Relaxed structures from a DFT study of these cases:
- tetrakis(dimethylamido)hafnium adsorbed on a full inhibitor layer of dichlorodimethylsilane (bound by SiMe2Cl2 → SiC2H6* + 2 Cl*; 2.0 per nm²) on bare W(110)
- the reaction Hf(NMe2)4 → C8H23HfN4* + H* (by C-H scission; Hf(NMe2)4 = tetrakis(dimethylamido)hafnium) at a full inhibitor layer of dichlorodimethylsilane (bound by SiMe2Cl2 → SiC2H6* + 2 Cl*; 2.0 per nm²) on bare W(110)
- the reaction Hf(NMe2)4 → Hf(NMe2)3* + NMe2* (Hf(NMe2)4 = tetrakis(dimethylamido)hafnium) at a full inhibitor layer of dichlorodimethylsilane (bound by SiMe2Cl2 → SiC2H6* + 2 Cl*; 2.0 per nm²) on bare W(110)
- the reaction [Cl]* + Hf(NMe2)4 → NMe2* + [Cl]Hf(NMe2)3 (Hf(NMe2)4 = tetrakis(dimethylamido)hafnium) at a full inhibitor layer of dichlorodimethylsilane (bound by SiMe2Cl2 → SiC2H6* + 2 Cl*; 2.0 per nm²) on bare W(110)
- tetrakis(dimethylamido)hafnium adsorbed on a full inhibitor layer of dichlorodimethylsilane (bound by SiMe2Cl2 → SiC2H6* + 2 Cl*; 2.0 per nm²), less one molecule per cell, on bare W(110)
- the reaction Hf(NMe2)4 → C8H23HfN4* + H* (by C-H scission; Hf(NMe2)4 = tetrakis(dimethylamido)hafnium) at a full inhibitor layer of dichlorodimethylsilane (bound by SiMe2Cl2 → SiC2H6* + 2 Cl*; 2.0 per nm²), less one molecule per cell, on bare W(110)

They can include metastable forms and reference structures, such as a clean host or a free molecule. Learned potentials proposed many of the starting structures, and made any amorphous part.

A slab (C14Cl6H42HfN4Si3W84), relaxed in r2SCAN+rVV10 with the first 42 atoms held:
154
Lattice="12.9382 0 0 -5.9863 11.47 0 0 0 30" pbc="T T F"
W 3.862 0.273 6
W 11.586 0.819 6
W 6.373 1.365 6
W 1.159 1.912 6
W 8.883 2.458 6
W 3.669 3.004 6
W -1.545 3.55 6
W 6.179 4.096 6
W 0.965 4.643 6
W 8.69 5.189 6
W 3.476 5.735 6
W -1.738 6.281 6
W 5.986 6.827 6
W 0.772 7.374 6
W 8.497 7.92 6
W 3.283 8.466 6
W -1.931 9.012 6
W 5.793 9.558 6
W 0.579 10.104 6
W -4.635 10.651 6
W 3.09 11.197 6
W 0 0 8.235
W 7.724 0.546 8.235
W 2.51 1.092 8.235
W 10.235 1.639 8.235
W 5.021 2.185 8.235
W -0.193 2.731 8.235
W 7.531 3.277 8.235
W 2.317 3.823 8.235
W 10.042 4.37 8.235
W 4.828 4.916 8.235
W -0.386 5.462 8.235
W 7.338 6.008 8.235
W 2.124 6.554 8.235
W -3.09 7.101 8.235
W 4.635 7.647 8.235
W -0.579 8.193 8.235
W 7.145 8.739 8.235
W 1.931 9.285 8.235
W -3.283 9.832 8.235
W 4.441 10.378 8.235
W -0.772 10.924 8.235
W -1.526 3.551 10.432
W 3.876 0.264 10.453
W 11.571 0.798 10.491
W 6.391 1.379 10.457
W 1.146 1.901 10.466
W 8.896 2.459 10.462
W 3.659 3.012 10.454
W 6.173 4.1 10.468
W 0.968 4.642 10.487
W 8.68 5.183 10.472
W 3.471 5.731 10.49
W -1.737 6.273 10.479
W 5.981 6.834 10.468
W 0.785 7.372 10.485
W 8.51 7.927 10.486
W 3.285 8.482 10.508
W -1.92 9.004 10.465
W 5.798 9.578 10.479
W 0.585 10.107 10.46
W -4.632 10.645 10.479
W 3.077 11.182 10.482
W 7.689 0.572 12.621
W 2.552 1.059 12.594
W 10.162 1.645 12.572
W -0.187 2.761 12.639
W 10.068 4.387 12.633
W 4.803 4.919 12.628
W 4.671 7.726 12.621
W -0.586 8.259 12.579
W 7.106 8.72 12.604
W -0.775 10.966 12.589
W 12.912 0.038 12.701
W 5.032 2.221 12.688
W 7.518 3.305 12.746
W 2.319 3.736 12.685
W -0.387 5.398 12.663
W 7.329 6.041 12.675
W 2.106 6.533 12.688
W -3.074 7.021 12.658
W 1.891 9.325 12.722
W -3.235 9.872 12.682
W 4.408 10.38 12.902
Cl 4.009 6.425 14.593
Cl -2.189 8.291 14.609
Cl -4.976 9.942 14.565
Si 3.531 2.118 14.714
H 2.133 4.367 14.71
Si 8.586 4.624 14.68
H 7.039 6.848 14.663
Cl -0.279 1.579 14.789
Si 6.268 2.591 14.904
Cl 0.532 6.165 14.863
N 4.524 10.515 14.886
H 9.537 0.913 15.087
H 7.199 0.246 15.256
C 7.688 6.205 15.318
H 5.557 8.717 15.286
Cl 1.699 9.142 15.323
C 2.586 3.613 15.395
C 9.966 0.118 15.703
H 8.427 6.905 15.713
C 5.079 9.539 15.812
C 6.797 1.061 15.866
H -2.164 11.395 15.918
H 1.731 3.235 15.96
H 3.207 4.236 16.038
C 3.337 0.877 16.138
H 5.388 4.657 16.098
H 7.014 5.895 16.118
H 10.412 3.839 16.171
H 10.75 0.553 16.333
H 2.268 0.69 16.283
C 9.325 3.874 16.266
H 5.914 0.662 16.37
H 8.981 2.844 16.38
C 5.818 3.701 16.386
H 4.271 9.135 16.437
H 3.194 11.192 16.355
H 5.808 10.019 16.478
H 7.531 1.305 16.638
H -2.464 6.402 16.686
H -0.984 5.486 16.946
H 5.098 3.178 17.024
H 6.704 3.881 17.001
H 3.733 1.277 17.078
H 9.064 4.436 17.165
Hf 1.022 7.653 17.253
C -1.642 6.235 17.393
H 3.98 5.415 17.566
H 3.784 7.17 17.598
H 0.586 10.541 17.556
N -0.933 7.464 17.683
H -2.664 8.666 17.659
N 2.02 6.087 18.021
C 3.463 6.236 18.076
H 2.028 3.986 18.236
H -2.067 5.8 18.309
C -1.81 8.43 18.311
H 2.017 11.085 18.427
H -1.283 9.36 18.524
C 1.156 10.403 18.476
H 0.491 4.781 18.617
N 1.575 9.026 18.627
C 1.575 4.881 18.682
H 3.826 6.257 19.113
H -2.215 8.045 19.258
H 0.526 10.728 19.318
H 1.851 4.891 19.747
C 2.305 8.845 19.863
H 3.242 9.421 19.867
H 2.544 7.795 20.024
H 1.71 9.19 20.721

A slab (C6Cl6H18Si3W84), relaxed in r2SCAN+rVV10 with the first 42 atoms held:
117
Lattice="12.9382 0 0 -5.9863 11.47 0 0 0 25" pbc="T T F"
W 3.862 0.273 6
W 11.586 0.819 6
W 6.373 1.365 6
W 1.159 1.912 6
W 8.883 2.458 6
W 3.669 3.004 6
W -1.545 3.55 6
W 6.179 4.096 6
W 0.965 4.643 6
W 8.69 5.189 6
W 3.476 5.735 6
W -1.738 6.281 6
W 5.986 6.827 6
W 0.772 7.374 6
W 8.497 7.92 6
W 3.283 8.466 6
W -1.931 9.012 6
W 5.793 9.558 6
W 0.579 10.104 6
W -4.635 10.651 6
W 3.09 11.197 6
W 0 0 8.235
W 7.724 0.546 8.235
W 2.51 1.092 8.235
W 10.235 1.639 8.235
W 5.021 2.185 8.235
W -0.193 2.731 8.235
W 7.531 3.277 8.235
W 2.317 3.823 8.235
W 10.042 4.37 8.235
W 4.828 4.916 8.235
W -0.386 5.462 8.235
W 7.338 6.008 8.235
W 2.124 6.554 8.235
W -3.09 7.101 8.235
W 4.635 7.647 8.235
W -0.579 8.193 8.235
W 7.145 8.739 8.235
W 1.931 9.285 8.235
W -3.283 9.832 8.235
W 4.441 10.378 8.235
W -0.772 10.924 8.235
W -1.53 3.545 10.447
W 3.874 0.267 10.455
W 11.573 0.817 10.471
W 6.391 1.375 10.464
W 1.145 1.898 10.474
W 8.886 2.454 10.451
W 3.658 3.009 10.458
W 6.172 4.094 10.464
W 0.975 4.646 10.487
W 8.685 5.177 10.469
W 3.478 5.725 10.474
W -1.725 6.29 10.494
W 5.986 6.83 10.467
W 0.78 7.383 10.494
W 8.504 7.923 10.488
W 3.279 8.462 10.483
W -1.932 9.011 10.491
W 5.798 9.576 10.47
W 0.568 10.106 10.472
W -4.632 10.649 10.47
W 3.082 11.198 10.485
W 2.534 1.069 12.613
W 10.208 1.608 12.621
W -0.184 2.772 12.636
W 10.087 4.387 12.618
W 4.799 4.905 12.625
W -3.105 7.011 12.646
W 4.676 7.684 12.602
W 7.09 8.73 12.609
W -0.774 10.947 12.597
W 7.707 0.602 12.66
W 5.032 2.224 12.699
W 7.534 3.306 12.725
W 2.297 3.74 12.711
W -0.391 5.395 12.65
W 7.328 6.038 12.686
W 2.146 6.516 12.672
W -0.515 8.259 12.704
W 1.915 9.319 12.674
W -3.263 9.901 12.664
W 4.396 10.387 12.667
W 6.941 11.459 12.698
Cl 11.899 1.533 14.601
Si 8.524 4.635 14.648
Cl 4.04 6.367 14.591
Cl 0.433 6.656 14.606
Cl -2.351 8.338 14.581
Cl 7.72 9.969 14.646
Si 3.526 2.147 14.723
H 6.949 6.853 14.662
H 2.117 4.399 14.808
Cl 3.321 9.614 14.775
H 7.631 0.076 14.874
Si 6.428 2.388 14.855
C 7.562 6.165 15.302
C 2.591 3.634 15.468
C 7.194 0.81 15.58
H 8.279 6.831 15.786
H -2.058 11.436 15.89
H 1.76 3.222 16.045
H 6.845 5.792 16.036
H 6.441 0.23 16.124
C 3.374 0.877 16.121
H 3.233 4.228 16.122
H 10.507 4.483 16.132
H 2.321 0.606 16.246
H 9.569 2.993 16.2
C 9.492 4.081 16.181
H 8.004 1.064 16.27
H 5.48 4.262 16.271
C 6.014 3.33 16.457
H 6.922 3.554 17.023
H 3.724 1.281 17.076
H 5.391 2.705 17.103
H 9.027 4.432 17.105

A slab (C14Cl6H42HfN4Si3W84), relaxed in r2SCAN+rVV10 with the first 42 atoms held:
154
Lattice="12.9382 0 0 -5.9863 11.47 0 0 0 30" pbc="T T F"
W 3.862 0.273 6
W 11.586 0.819 6
W 6.373 1.365 6
W 1.159 1.912 6
W 8.883 2.458 6
W 3.669 3.004 6
W -1.545 3.55 6
W 6.179 4.096 6
W 0.965 4.643 6
W 8.69 5.189 6
W 3.476 5.735 6
W -1.738 6.281 6
W 5.986 6.827 6
W 0.772 7.374 6
W 8.497 7.92 6
W 3.283 8.466 6
W -1.931 9.012 6
W 5.793 9.558 6
W 0.579 10.104 6
W -4.635 10.651 6
W 3.09 11.197 6
W 0 0 8.235
W 7.724 0.546 8.235
W 2.51 1.092 8.235
W 10.235 1.639 8.235
W 5.021 2.185 8.235
W -0.193 2.731 8.235
W 7.531 3.277 8.235
W 2.317 3.823 8.235
W 10.042 4.37 8.235
W 4.828 4.916 8.235
W -0.386 5.462 8.235
W 7.338 6.008 8.235
W 2.124 6.554 8.235
W -3.09 7.101 8.235
W 4.635 7.647 8.235
W -0.579 8.193 8.235
W 7.145 8.739 8.235
W 1.931 9.285 8.235
W -3.283 9.832 8.235
W 4.441 10.378 8.235
W -0.772 10.924 8.235
W -1.531 3.543 10.433
W 3.872 0.269 10.456
W 11.566 0.798 10.476
W 6.388 1.379 10.465
W 1.157 1.908 10.454
W 8.895 2.462 10.459
W 3.66 3.01 10.47
W 6.171 4.099 10.47
W 0.979 4.649 10.489
W 8.679 5.179 10.466
W 3.473 5.729 10.483
W -1.722 6.289 10.499
W 5.983 6.831 10.464
W 0.774 7.377 10.503
W 8.508 7.925 10.486
W 3.297 8.48 10.477
W -1.92 9.009 10.508
W 5.801 9.566 10.461
W 0.571 10.095 10.478
W -4.628 10.656 10.472
W 3.081 11.196 10.461
W 0.02 0.049 12.616
W 7.731 0.629 12.6
W 2.527 1.065 12.625
W 10.216 1.664 12.607
W -0.206 2.718 12.593
W 10.077 4.375 12.639
W 4.793 4.928 12.632
W -0.391 5.378 12.641
W -3.106 7.009 12.639
W 4.66 7.734 12.617
W 7.095 8.727 12.599
W 1.927 9.366 12.608
W -0.768 10.959 12.627
W 5.039 2.217 12.717
W 2.298 3.749 12.702
W 7.311 6.045 12.674
W 2.13 6.55 12.685
W -3.26 9.879 12.703
W 7.516 3.311 12.758
W -0.56 8.208 12.783
W 4.388 10.392 12.859
Cl 4.005 6.423 14.6
H 6.974 6.905 14.638
Cl -2.462 8.264 14.641
Cl 0.372 9.707 14.596
Cl -5.128 10.086 14.573
Si 3.527 2.168 14.735
Si 8.549 4.677 14.666
Cl 0.43 6.494 14.658
H 2.056 4.389 14.756
N 4.549 10.691 14.819
H 9.867 1.238 14.86
Si 6.319 2.595 14.935
H 7.648 0.437 15.327
C 7.589 6.23 15.292
H 5.25 8.775 15.331
C 2.535 3.64 15.433
C 10.445 0.513 15.469
H 11.443 0.931 15.656
H 8.323 6.898 15.746
C 4.841 9.664 15.809
H 3.941 0.005 15.928
C 7.088 1.166 15.921
H 1.699 3.212 15.991
H 6.88 5.888 16.046
C 3.375 0.913 16.145
H 9.969 3.23 16.138
H 3.139 4.261 16.096
H 5.284 4.595 16.15
H 2.32 0.649 16.265
C 9.45 4.181 16.26
H 3.923 9.377 16.339
H 9.911 0.445 16.426
C 5.789 3.671 16.422
H 6.333 0.617 16.493
H 10.203 4.943 16.481
H 5.567 10.028 16.549
H 7.796 1.606 16.632
H 6.658 3.915 17.037
H 3.709 1.334 17.099
H 5.115 3.092 17.061
H 8.771 4.121 17.116
H 8.013 8.782 17.156
H -4.212 10.287 17.749
Cl 0.174 1.756 17.973
H 2.459 10.911 18.035
C -4.742 9.383 18.057
H 5.851 7.966 18.267
H 9.111 1.817 18.497
H -4.077 8.8 18.712
H 3.428 9.609 18.738
N 6.959 9.718 18.725
C 3.05 10.617 18.915
C 6.208 8.546 19.132
N 10.122 0.069 19.156
Hf 12.13 0.007 19.26
C 9.647 1.427 19.374
H 10.483 2.115 19.562
H 5.328 8.83 19.723
H 6.812 7.877 19.76
H 2.361 10.579 19.771
H 8.972 1.487 20.239
H -4.347 11.125 20.794
N 12.618 0.31 21.198
C 1.033 0.017 21.63
H 1.528 0.911 22.034
H 10.783 0.994 21.951
C 11.8 0.789 22.29
H -4.935 10.713 22.411
H -0.732 1.714 22.723
H 11.738 0.049 23.101

A slab (C8Cl5H24NSi3W84), relaxed in r2SCAN+rVV10 with the first 42 atoms held:
125
Lattice="12.9382 0 0 -5.9863 11.47 0 0 0 30" pbc="T T F"
W 3.862 0.273 6
W 11.586 0.819 6
W 6.373 1.365 6
W 1.159 1.912 6
W 8.883 2.458 6
W 3.669 3.004 6
W -1.545 3.55 6
W 6.179 4.096 6
W 0.965 4.643 6
W 8.69 5.189 6
W 3.476 5.735 6
W -1.738 6.281 6
W 5.986 6.827 6
W 0.772 7.374 6
W 8.497 7.92 6
W 3.283 8.466 6
W -1.931 9.012 6
W 5.793 9.558 6
W 0.579 10.104 6
W -4.635 10.651 6
W 3.09 11.197 6
W 0 0 8.235
W 7.724 0.546 8.235
W 2.51 1.092 8.235
W 10.235 1.639 8.235
W 5.021 2.185 8.235
W -0.193 2.731 8.235
W 7.531 3.277 8.235
W 2.317 3.823 8.235
W 10.042 4.37 8.235
W 4.828 4.916 8.235
W -0.386 5.462 8.235
W 7.338 6.008 8.235
W 2.124 6.554 8.235
W -3.09 7.101 8.235
W 4.635 7.647 8.235
W -0.579 8.193 8.235
W 7.145 8.739 8.235
W 1.931 9.285 8.235
W -3.283 9.832 8.235
W 4.441 10.378 8.235
W -0.772 10.924 8.235
W -1.53 3.543 10.432
W 3.872 0.27 10.456
W 11.567 0.797 10.478
W 6.388 1.379 10.465
W 1.156 1.907 10.453
W 8.895 2.46 10.458
W 3.66 3.009 10.471
W 6.171 4.098 10.47
W 0.979 4.649 10.488
W 8.679 5.178 10.464
W 3.474 5.73 10.483
W -1.721 6.291 10.499
W 5.982 6.831 10.463
W 0.775 7.377 10.501
W 8.508 7.926 10.486
W 3.298 8.481 10.477
W -1.92 9.01 10.509
W 5.8 9.567 10.462
W 0.571 10.095 10.479
W -4.628 10.657 10.473
W 3.082 11.196 10.462
W 0.022 0.048 12.622
W 7.734 0.629 12.602
W 2.528 1.067 12.627
W 10.217 1.661 12.606
W -0.204 2.717 12.593
W 10.079 4.372 12.634
W 4.793 4.928 12.632
W -0.39 5.377 12.639
W -3.107 7.005 12.637
W 4.658 7.735 12.616
W 7.094 8.727 12.599
W 1.929 9.365 12.608
W -0.767 10.961 12.626
W 5.04 2.218 12.721
W 2.298 3.751 12.695
W 7.308 6.045 12.671
W 2.127 6.551 12.683
W -3.259 9.88 12.703
W 7.519 3.31 12.758
W -0.56 8.21 12.792
W 4.39 10.393 12.874
Cl 4.001 6.419 14.595
H 6.951 6.908 14.622
Cl -2.45 8.262 14.631
Cl 0.376 9.712 14.593
Cl -5.125 10.064 14.581
Si 3.527 2.154 14.741
Si 8.548 4.698 14.654
Cl 0.428 6.496 14.656
H 2.074 4.381 14.772
N 4.551 10.689 14.84
H 9.896 1.246 14.881
Si 6.326 2.595 14.941
H 7.662 0.447 15.331
C 7.577 6.244 15.277
C 2.542 3.627 15.45
H 5.234 8.768 15.364
C 10.439 0.505 15.499
H 11.438 0.907 15.72
H 8.298 6.926 15.731
C 4.846 9.667 15.837
C 7.094 1.168 15.928
H -2.043 11.451 15.912
H 1.699 3.206 16.003
H 6.871 5.894 16.03
H 10.005 3.279 16.107
H 3.147 4.24 16.12
H 5.288 4.598 16.147
C 3.399 0.895 16.153
C 9.478 4.225 16.235
H 2.349 0.634 16.313
H 9.872 0.43 16.435
C 5.799 3.678 16.421
H 10.223 5 16.436
H 3.933 9.404 16.388
H 6.337 0.608 16.485
H 5.586 10.035 16.558
H 7.791 1.601 16.653
H 6.671 3.929 17.03
H 3.782 1.306 17.093
H 5.133 3.099 17.068
H 8.816 4.16 17.104

A slab (C12Cl4H36HfN4Si2W84), relaxed in r2SCAN+rVV10 with the first 42 atoms held:
143
Lattice="12.9382 0 0 -5.9863 11.47 0 0 0 27.5" pbc="T T F"
W 3.862 0.273 6
W 11.586 0.819 6
W 6.373 1.365 6
W 1.159 1.912 6
W 8.883 2.458 6
W 3.669 3.004 6
W -1.545 3.55 6
W 6.179 4.096 6
W 0.965 4.643 6
W 8.69 5.189 6
W 3.476 5.735 6
W -1.738 6.281 6
W 5.986 6.827 6
W 0.772 7.374 6
W 8.497 7.92 6
W 3.283 8.466 6
W -1.931 9.012 6
W 5.793 9.558 6
W 0.579 10.104 6
W -4.635 10.651 6
W 3.09 11.197 6
W 0 0 8.235
W 7.724 0.546 8.235
W 2.51 1.092 8.235
W 10.235 1.639 8.235
W 5.021 2.185 8.235
W -0.193 2.731 8.235
W 7.531 3.277 8.235
W 2.317 3.823 8.235
W 10.042 4.37 8.235
W 4.828 4.916 8.235
W -0.386 5.462 8.235
W 7.338 6.008 8.235
W 2.124 6.554 8.235
W -3.09 7.101 8.235
W 4.635 7.647 8.235
W -0.579 8.193 8.235
W 7.145 8.739 8.235
W 1.931 9.285 8.235
W -3.283 9.832 8.235
W 4.441 10.378 8.235
W -0.772 10.924 8.235
W 3.656 3.003 10.444
W 3.861 0.282 10.472
W 11.587 0.813 10.478
W 6.374 1.363 10.486
W 1.162 1.909 10.472
W 8.886 2.45 10.455
W -1.531 3.545 10.454
W 6.165 4.104 10.463
W 0.963 4.644 10.475
W 8.688 5.187 10.486
W 3.468 5.733 10.474
W -1.744 6.27 10.457
W 5.993 6.834 10.471
W 0.774 7.373 10.482
W 8.493 7.913 10.492
W 3.293 8.465 10.465
W -1.931 9.012 10.489
W 5.789 9.565 10.469
W 0.578 10.111 10.491
W -4.63 10.638 10.469
W 3.085 11.192 10.481
W 2.507 1.089 12.636
W 10.238 1.61 12.619
W 4.991 2.18 12.648
W -0.188 2.762 12.63
W 10.064 4.406 12.638
W 4.823 4.914 12.601
W 2.173 6.581 12.642
W 4.645 7.627 12.615
W -0.617 8.15 12.613
W -3.267 9.879 12.624
W 6.934 11.463 12.633
W 7.79 0.566 12.697
W 7.527 3.272 12.684
W 2.318 3.77 12.664
W -0.398 5.44 12.655
W 7.28 5.985 12.699
W -3.088 7.086 12.7
W 7.13 8.746 12.66
W 1.928 9.273 12.666
W 4.407 10.317 12.658
W -0.778 10.952 12.708
Cl 11.949 1.475 14.571
Cl 1.352 5.318 14.6
Cl -4.004 8.598 14.6
Cl 0.153 9.394 14.592
Si 6.582 2.102 14.689
Si 8.477 4.427 14.693
H 6.826 6.544 14.768
H 2.243 11.459 14.791
H 4.662 10.224 14.851
H 2.046 0.537 15.193
C 7.651 0.704 15.424
C 7.399 5.831 15.408
H 5.997 8.289 15.609
H 1.396 2.767 15.813
H 8.411 1.211 16.024
H 5.03 3.559 16.012
H 6.621 5.349 16.007
H 8.017 6.468 16.044
C 4.466 10.383 15.966
H 7.034 0.074 16.069
H 9.968 2.949 16.086
H 4.209 11.436 16.084
C 5.669 2.704 16.237
H 3.578 9.769 16.176
C 2.071 0.307 16.285
C 9.393 3.861 16.252
H -4.1 10.699 16.372
H 3.1 0.501 16.622
H 5.033 1.896 16.609
H 10.091 4.648 16.553
C 5.854 8.593 16.658
N 5.602 10.014 16.737
C 1.335 2.49 16.876
N 1.095 1.072 17.014
H 6.374 2.97 17.033
H 5.006 8.008 17.046
H 8.689 3.704 17.076
H 6.749 8.326 17.221
H 2.286 2.79 17.341
H 0.53 3.076 17.326
Hf 6.543 11.46 17.874
H 9.307 0.002 18.332
H 9.038 1.741 18.532
N 11.048 1.109 18.695
C 9.635 0.886 18.883
H -3.481 10.698 18.875
H 11.109 3.201 19.053
N 7.437 10.328 19.296
H -0.316 2.342 19.367
C 11.529 2.259 19.436
H -3.815 9.067 19.486
C -4.096 10.128 19.573
H 9.387 0.733 19.944
H 5.537 9.763 20.003
H 6.782 8.519 20.178
C 6.596 9.602 20.228
H 11.281 2.188 20.506
H -3.834 10.449 20.592
H 6.767 9.919 21.267

A slab (C12Cl4H36HfN4Si2W84), relaxed in r2SCAN+rVV10 with the first 42 atoms held:
143
Lattice="12.9382 0 0 -5.9863 11.47 0 0 0 27.5" pbc="T T F"
W 3.862 0.273 6
W 11.586 0.819 6
W 6.373 1.365 6
W 1.159 1.912 6
W 8.883 2.458 6
W 3.669 3.004 6
W -1.545 3.55 6
W 6.179 4.096 6
W 0.965 4.643 6
W 8.69 5.189 6
W 3.476 5.735 6
W -1.738 6.281 6
W 5.986 6.827 6
W 0.772 7.374 6
W 8.497 7.92 6
W 3.283 8.466 6
W -1.931 9.012 6
W 5.793 9.558 6
W 0.579 10.104 6
W -4.635 10.651 6
W 3.09 11.197 6
W 0 0 8.235
W 7.724 0.546 8.235
W 2.51 1.092 8.235
W 10.235 1.639 8.235
W 5.021 2.185 8.235
W -0.193 2.731 8.235
W 7.531 3.277 8.235
W 2.317 3.823 8.235
W 10.042 4.37 8.235
W 4.828 4.916 8.235
W -0.386 5.462 8.235
W 7.338 6.008 8.235
W 2.124 6.554 8.235
W -3.09 7.101 8.235
W 4.635 7.647 8.235
W -0.579 8.193 8.235
W 7.145 8.739 8.235
W 1.931 9.285 8.235
W -3.283 9.832 8.235
W 4.441 10.378 8.235
W -0.772 10.924 8.235
W 3.861 0.283 10.467
W 11.591 0.814 10.479
W 6.372 1.366 10.489
W 1.159 1.908 10.467
W 8.889 2.45 10.455
W 3.659 3.014 10.455
W -1.534 3.539 10.451
W 6.173 4.104 10.456
W 0.968 4.648 10.467
W 8.69 5.188 10.487
W 3.471 5.74 10.478
W -1.736 6.272 10.464
W 5.989 6.831 10.476
W 0.769 7.389 10.471
W 8.497 7.912 10.495
W 3.288 8.462 10.47
W -1.931 9.012 10.494
W 5.787 9.562 10.467
W 0.578 10.112 10.497
W -4.632 10.635 10.471
W 3.085 11.194 10.475
W 12.93 0.004 12.643
W 2.528 1.087 12.616
W 10.25 1.622 12.625
W 5.008 2.159 12.645
W -0.169 2.815 12.646
W 10.057 4.395 12.641
W 4.813 4.933 12.627
W -0.404 5.469 12.61
W 2.133 6.549 12.648
W 4.666 7.684 12.63
W -0.608 8.137 12.64
W -3.255 9.885 12.633
W 4.406 10.34 12.638
W 7.808 0.568 12.696
W 7.533 3.277 12.684
W 2.3 3.745 12.654
W 7.254 5.983 12.694
W -3.081 7.081 12.714
W 7.13 8.757 12.66
W 1.941 9.268 12.661
W -0.778 10.939 12.718
Cl 11.974 1.474 14.564
Cl 3.097 5.102 14.588
Cl -4.052 8.592 14.575
Cl 0.174 9.413 14.595
Si 6.619 2.081 14.684
Si 8.466 4.476 14.682
H 6.759 6.557 14.725
H 2.309 11.446 14.736
H 4.524 10.328 14.852
H 4.833 7.748 15.022
C 7.738 0.698 15.384
C 7.342 5.855 15.372
H 1.645 1.034 15.77
H 8.526 1.203 15.95
H 6.569 5.334 15.944
H 7.146 0.066 16.05
H 5.023 3.455 16.045
H 7.912 6.517 16.029
C 4.44 10.251 15.984
H 10.026 3.071 16.051
C 4.749 7.918 16.133
H -3.838 10.844 16.076
C 5.683 2.61 16.242
C 9.381 3.929 16.247
H 3.374 10.08 16.182
H 3.68 7.815 16.363
H 4.733 11.234 16.364
N 5.262 9.206 16.489
C 1.835 0.298 16.57
H 5.069 1.774 16.589
H 10.01 4.75 16.603
H 5.307 7.114 16.613
H 6.381 2.873 17.045
H 8.674 3.675 17.045
H 2.689 0.671 17.157
H -2.987 7.351 17.235
H -0.018 2.087 17.276
H -2.96 9.115 17.343
N 0.666 0.089 17.4
Hf 6.832 9.71 17.738
C -3.3 8.209 17.851
C 0.24 1.326 18.026
N 8.206 8.232 18.055
H 7.994 6.131 18.282
H 12.302 1.155 18.656
H 1.035 1.752 18.657
C 7.763 7.071 18.807
H -2.759 8.136 18.806
H 3.834 9.637 18.893
H 6.68 7.099 18.97
N 5.822 9.925 19.476
H 8.243 7.019 19.796
C 4.415 9.85 19.791
H 4.045 10.794 20.221
H -5.243 10.24 20.386
H 4.205 9.06 20.528
C 6.632 10.196 20.648
H 6.371 11.161 21.109
H 6.513 9.418 21.417

A slab (C4Cl4H12Si2W84), relaxed in r2SCAN+rVV10 with the first 42 atoms held:
106
Lattice="12.9382 0 0 -5.9863 11.47 0 0 0 25" pbc="T T F"
W 3.862 0.273 6
W 11.586 0.819 6
W 6.373 1.365 6
W 1.159 1.912 6
W 8.883 2.458 6
W 3.669 3.004 6
W -1.545 3.55 6
W 6.179 4.096 6
W 0.965 4.643 6
W 8.69 5.189 6
W 3.476 5.735 6
W -1.738 6.281 6
W 5.986 6.827 6
W 0.772 7.374 6
W 8.497 7.92 6
W 3.283 8.466 6
W -1.931 9.012 6
W 5.793 9.558 6
W 0.579 10.104 6
W -4.635 10.651 6
W 3.09 11.197 6
W 0 0 8.235
W 7.724 0.546 8.235
W 2.51 1.092 8.235
W 10.235 1.639 8.235
W 5.021 2.185 8.235
W -0.193 2.731 8.235
W 7.531 3.277 8.235
W 2.317 3.823 8.235
W 10.042 4.37 8.235
W 4.828 4.916 8.235
W -0.386 5.462 8.235
W 7.338 6.008 8.235
W 2.124 6.554 8.235
W -3.09 7.101 8.235
W 4.635 7.647 8.235
W -0.579 8.193 8.235
W 7.145 8.739 8.235
W 1.931 9.285 8.235
W -3.283 9.832 8.235
W 4.441 10.378 8.235
W -0.772 10.924 8.235
W 3.861 0.283 10.463
W 11.593 0.816 10.476
W 6.371 1.368 10.491
W 1.158 1.908 10.467
W 8.888 2.449 10.456
W 3.661 3.014 10.456
W -1.537 3.54 10.455
W 6.174 4.105 10.456
W 0.966 4.646 10.468
W 8.691 5.187 10.491
W 3.469 5.738 10.476
W -1.737 6.271 10.463
W 5.99 6.831 10.473
W 0.769 7.39 10.475
W 8.498 7.911 10.498
W 3.288 8.46 10.465
W -1.931 9.012 10.495
W 5.788 9.565 10.465
W 0.578 10.113 10.498
W -4.631 10.634 10.475
W 3.085 11.193 10.473
W 2.526 1.088 12.611
W 10.252 1.614 12.625
W 5.007 2.159 12.642
W 10.055 4.396 12.642
W 4.811 4.94 12.625
W -0.402 5.467 12.611
W 4.659 7.688 12.613
W -0.608 8.132 12.636
W -3.255 9.892 12.635
W 4.417 10.335 12.613
W 12.926 0.007 12.654
W 7.817 0.565 12.701
W -0.17 2.811 12.652
W 7.532 3.277 12.691
W 2.295 3.744 12.653
W 7.246 5.989 12.7
W 2.136 6.547 12.654
W -3.089 7.083 12.714
W 7.115 8.762 12.673
W 1.961 9.262 12.673
W -0.774 10.941 12.713
Cl 11.962 1.461 14.58
Cl 3.102 5.096 14.581
Cl -4.035 8.603 14.576
Cl 0.173 9.421 14.576
Si 6.65 2.043 14.681
Si 8.416 4.51 14.681
H 6.7 6.604 14.746
H 2.376 11.416 14.749
C 7.793 0.672 15.381
C 7.271 5.881 15.379
H 8.575 1.196 15.939
H 6.49 5.357 15.938
H 10.033 3.161 16.038
H 5.022 3.385 16.032
H 7.206 0.046 16.056
H 7.857 6.509 16.053
C 5.684 2.542 16.227
C 9.375 4.009 16.23
H 5.074 1.699 16.563
H 9.99 4.848 16.565
H 6.374 2.803 17.036
H 8.682 3.754 17.039
